Simulation summary

- cubic zinc-blende Al$_{0.75}$Sc$_{0.25}$N with 4.17% of the cations substituted by Mg and 4.17% by Zr, stress-free, one quasi-random Al32Sc12Zr2Mg2N48 cell: LDA (remark: not checked against measurements) lattice constant a 4.495 Å
- layered hexagonal (held flat) AlN with Hf on 6.25% of the cation sites and compensating vacancies on 2.08% of the cation sites, clamped to the wurtzite phase's (0001) plane at +1% biaxial strain, one quasi-random Al44Hf3N48 cell: LDA (remark: not checked against measurements) lattice constant a 3.154 Å, unit-cell dimension along the c axis 4.376 Å
- polar orthorhombic (Pca21) Hf0.5Zr0.5O2 with Zn on 3.12% of the cation sites and W on 3.12% of the cation sites, stress-free, one quasi-random Hf15Zr15ZnWO64 cell: PBEsol (remark: not checked against measurements) lattice constant a 5.239 Å, lattice parameter b 5.026 Å, unit-cell dimension along the c axis 5.053 Å
- PbTiO$_{3}$ (perovskite), (110) film at 0% biaxial strain, space group P1, pseudocubic axes a ≤ b: LDA (remark: not checked against measurements) a 3.850 Å, b 3.996 Å, length of lattice vector c 3.923 Å, volume per f.u. 60.35 Å³, mean bridging-anion bond angle between neighbouring octahedra 168.6 deg, maximum deviation from 90° of the angles between lattice vectors 0.2 deg
- wurtzite-phase AlN in which 25% of the cations are replaced by magnesium and 25% by hafnium, with the substituents filling entire cation columns along the polar axis, stress-free, Al24Mg12Hf12N48 cell: r²SCAN (remark: not checked against measurements) lattice constant a 3.326 Å, unit-cell dimension along the c axis 4.973 Å
- polar orthorhombic (space group No. 29) HfO$_{2}$ with Sr on 3.12% of cation sites, compensating V_O on 1.56% and uncompensated V_O on 1.56% of O sites, stress-free, one quasi-random Hf31SrO62 cell: PBEsol (remark: not checked against measurements) lattice constant a 5.235 Å, lattice parameter b 5.018 Å, unit-cell dimension along the c axis 5.059 Å
- layered hexagonal GaN co-doped with 16.7 cat% Mg and 16.7 cat% Ti, held flat, clamped to the wurtzite phase's (0001) plane at +2% biaxial strain, one quasi-random Ga32Mg8Ti8N48 cell: r2SCAN+rVV10 (remark: not checked against measurements) lattice constant a 3.293 Å, unit-cell dimension along the c axis 4.657 Å
- cubic zinc-blende AlN with 12.5% of the cations substituted by B and 12.5% by Gd, stress-free, one quasi-random Al36B6Gd6N48 cell: r²SCAN (remark: not checked against measurements) lattice constant a 4.425 Å